First-principles data

When Li8 O11 Ti4 in P1, #1 is calculated with r²SCAN+U shifted to the HSE06 gap, the zero-frequency electronic refractive index is 2.29, the ion-clamped dielectric constant is 5.25, the RI at 589 nm is 2.26, the static electronic birefringence is 0.433, the birefringence Δn at 589 nm is 1.072 and the threshold energy for direct absorption of 1 per micrometer is 1.59 eV.
When Rb2YUSe4 in P2/m is calculated with r²SCAN+rVV10 shifted to the HSE06 gap, the zero-frequency electronic refractive index is 2.53, the ion-clamped dielectric constant is 6.41, the RI at 589 nm is 2.03, the static electronic birefringence is 0.474, the birefringence Δn at 589 nm is 0.365 and the threshold energy for direct absorption of 1 per micrometer is 0.99 eV.
We ran r²SCAN+U shifted to the HSE06 gap on Ce2 K3 O6 Y1 in C2/m, #12 and found that its zero-frequency electronic refractive index is 1.82, its ion-clamped dielectric constant is 3.33, its RI at 589 nm is 1.86, its static electronic birefringence is 0.081, its birefringence Δn at 589 nm is 0.085 and its Abbe number V_d is 25.
We ran r²SCAN shifted to the HSE06 gap on O5 Pa1 U1 in C2/c, #15 and found that its zero-frequency electronic refractive index is 2.00, its ion-clamped dielectric constant is 4.01, its RI at 589 nm is 2.04, its static electronic birefringence is 0.119, its birefringence Δn at 589 nm is 0.124 and its Abbe number V_d is 37.
When Na6 O4 Zn1 in P63mc, #186 is calculated with r²SCAN shifted to the HSE06 gap, the zero-frequency electronic refractive index is 1.69, the ion-clamped dielectric constant is 2.85, the RI at 589 nm is 1.75, the static electronic birefringence is 0.023, the birefringence Δn at 589 nm is 0.028 and the Abbe number V_d is 14.
When Au1 Gd4 Li1 O8 in Cmmm, #65 is calculated with r²SCAN shifted to the HSE06 gap, the zero-frequency electronic refractive index is 2.10, the ion-clamped dielectric constant is 4.40, the RI at 589 nm is 2.14, the static electronic birefringence is 0.165, the birefringence Δn at 589 nm is 0.184 and the Abbe number V_d is 34.
When C4H9NO3 in P212121 is calculated with r²SCAN+rVV10 shifted to the HSE06 gap, the zero-frequency electronic refractive index is 1.55, the ion-clamped dielectric constant is 2.41, the RI at 589 nm is 1.57, the static electronic birefringence is 0.095, the birefringence Δn at 589 nm is 0.101 and the Abbe number V_d is 69.
When TlSr2TaO6 in P21/c is calculated with r²SCAN shifted to the HSE06 gap, the zero-frequency electronic refractive index is 2.08, the ion-clamped dielectric constant is 4.34, the RI at 589 nm is 2.14, the static electronic birefringence is 0.009, the birefringence Δn at 589 nm is 0.011 and the Abbe number V_d is 24.